Calculations on a 2D sheet of Sn2Ge2SeS7 with PBE+D3+SOC (remark: doubtful: it includes the strain energy of another functional's geometry) yield an E_mix (reference: SnGeSe4 and SnGeS4 sheets of the same type) of 0.560 meV atom⁻¹.
With MACE-MPA-0+D3(BJ) (machine-learned potential), we obtain for monoclinic WSSe (Cm, #8) a volume per atom of 19 Å3/atom.